Computed values

tetragonal LaYC₄ (P4/nmm), periodic 2/2 multilayer by PET-OMat-S (machine-learned potential) → volume 15.6 Å³ per atom
Y2Cr2In (Cmmm) by PBEsol → density of states within about 0.4 eV of the Fermi level 1.042 states/eV per atom, shear modulus (Hill average) 29.92 GPa, Young's modulus (Hill average) 79.71 GPa, highest zone-centre vibration of the computed cell 305.9 cm⁻¹, Poisson's ratio (Hill average) 0.332, longitudinal speed of sound in a polycrystal 4.341 km/s
orthorhombic Ta₃Ti₃WIr₅ (Cmm2), periodic 1/1 multilayer by PBEsol → density of states within about 0.4 eV of the Fermi level 0.672 states/eV per atom
orthorhombic Zr₂Al (Cmcm) by r2SCAN → density of states within about 0.4 eV of the Fermi level 0.848 states/eV per atom